Calculated properties

diamond cubic Si [Fd-3m], interstitial Mn, charge +1, spin 2, about C3v symmetry, nucleus: Si with 4 Si at 2.35 to 2.43 Å and 1 Mn at 2.40 Å, 2.4 Å from the atom with the most spin by HSE06 (remark: the isotropic part lacks core polarization) -> eigenvalue of A(²⁹Si) closest to zero 13.7 MHz, ²⁹Si hyperfine parameter A2 (principal values ordered by magnitude) 13.7 MHz, ²⁹Si A-tensor eigenvalue of greatest magnitude 17.8 MHz